1. orthorhombic Ti3ZnN (Cmcm, no. 63): DFT-r2SCAN magnetization M 0.0 Bohr magnetons per atom
2. orthorhombic La2CuAu2 (Immm, no. 71): DFT-r2SCAN magnetization M 0.0 Bohr magnetons per atom
3. orthorhombic ScCoRu (Imma, no. 74): revTPSS magnetization M 0.0 Bohr magnetons per atom
4. LiCaAlN2 (P21/c): r2SCANh magnetization M 0.0 Bohr magnetons per atom
5. rhombohedral Ni3WO6 (R-3, no. 148): r2SCAN+U magnetization M 0.0 Bohr magnetons per atom
6. orthorhombic VBO4 (C2221, no. 20): DFT-r2SCAN magnetization M 0.0 Bohr magnetons per atom
7. SrCdSb2 (P4/nmm): DFT-r2SCAN magnetization M 0.0 Bohr magnetons per atom
8. Na4Ge2Te5 (P-1): DFT-r2SCAN magnetization M 0.0 Bohr magnetons per atom